[r²SCAN] CaNiSi2(131) slab in Cmcm, no spin: surface energy = 1.20 J/m²
[r²SCAN] Ba3GeO in R-3: volume = 33.9 Å³ per atom